Simulation summary

We ran LDA on the (1 0 0) surface of WTaSi₄ (tungsten tantalum silicide) [Cmmm] (6.9 Å thick layer) and found that its average DOS within approximately ±0.2 eV of the Fermi level is 0.719 states/eV per atom.